When ZrAuIn (F-43m) is calculated with HSE06 with spin-orbit coupling where it matters, over all directions, the electron effective mass is 0.40 mₑ.

We ran HSE06 with spin-orbit coupling where it matters, over all directions on MgSm6Ge2S14 (P3, trigonal) (remark: without spin-orbit coupling) and found that its electron effective mass is 0.81 mₑ.

When ZnIn2GeP4 (I-42m) is calculated with HSE06 with spin-orbit coupling where it matters, over all directions, the electron effective mass is 0.22 mₑ.

We ran HSE06 with spin-orbit coupling where it matters, over all directions on alpha-GaAgO2 and found that its electron effective mass is 0.37 mₑ.

We ran HSE06 with spin-orbit coupling where it matters, over all directions on GaZnAgSe3 (Cm, monoclinic) and found that its electron effective mass is 0.13 mₑ.

We ran DFT (r2SCAN) on SnTe2 (I-42d, tetragonal) and found that its electron effective mass is 0.34 mₑ.

We ran r2SCAN+rVV10, without spin-orbit coupling, over all directions on Li2ZnSiSe4 (I-42m) and found that its electron effective mass is 0.23 mₑ.

When In2S3 (R-3c) is calculated with HSE06 with spin-orbit coupling where it matters, over all directions, the electron effective mass is 0.11 mₑ.

We ran HSE06 with spin-orbit coupling where it matters, over all directions on GaZnAgS3 (Cm, monoclinic) and found that its electron effective mass is 0.21 mₑ.

When SrN6 (Fddd, orthorhombic) is calculated with DFT (r2SCAN), the electron effective mass is 0.87 mₑ.

When AlInS3 (P6_1, hexagonal) is calculated with r2SCAN+rVV10, without spin-orbit coupling, over all directions, the electron effective mass is 0.77 mₑ.

We ran HSE06 with spin-orbit coupling where it matters, over all directions on In2GeS (I-42d) and found that its electron effective mass is 0.06 mₑ.

When ordered CdSn0.5Si0.5P2 (I-4, tetragonal) (carriers: electrons) is calculated with HSE06 with spin-orbit coupling where it matters, over all directions, the electron effective mass is 0.16 mₑ.

We ran HSE06 with spin-orbit coupling where it matters, over all directions on kesterite SnZnCu2Se4 (I-4, tetragonal) and found that its electron effective mass is 0.11 mₑ.

We ran HSE06 with spin-orbit coupling where it matters, over all directions on Zn2PN3 (Cmc2_1, orthorhombic) and found that its electron effective mass is 0.35 mₑ.

We ran HSE06 with spin-orbit coupling where it matters, over all directions on AgBiP2Se6 (R-3) (carriers: electrons) and found that its electron effective mass is 1.17 mₑ.

We ran HSE06 with spin-orbit coupling where it matters, over all directions on Li4VO4F (Cc) and found that its electron effective mass is 10.36 mₑ.

We ran r2SCAN+rVV10, without spin-orbit coupling, over all directions on InMg2AgS4 (Cm, monoclinic) and found that its electron effective mass is 0.24 mₑ.

When In2MgS4 (Fd-3m, cubic) is calculated with HSE06 with spin-orbit coupling where it matters, over all directions, the electron effective mass is 0.39 mₑ.

We ran r2SCAN, without spin-orbit coupling, over all directions on Ti4SrO9 (Pmmn, orthorhombic) and found that its electron effective mass is 3.49 mₑ.

We ran r2SCAN, without spin-orbit coupling, over all directions on PbAs2O6 (P-31m, trigonal) and found that its electron effective mass is 0.39 mₑ.

We ran r2SCAN+rVV10, without spin-orbit coupling, over all directions on ZnIn2Te4 (I-4) and found that its electron effective mass is 0.16 mₑ.

We ran HSE06 with spin-orbit coupling where it matters, over all directions on SnZnTl2S4 (I-42m, tetragonal) and found that its electron effective mass is 0.36 mₑ.

We ran r2SCAN, without spin-orbit coupling, over all directions on MgBi2O5 (Pbca, orthorhombic) and found that its electron effective mass is 0.47 mₑ.